Calculated properties

Calculations on Rh3IrYCa [R3m] (+2.4% [0001]/[1-100] shear strain) with DFT-r2SCAN (remark: without LO-TO splitting) yield an ω_max(Γ) of 256 1/cm.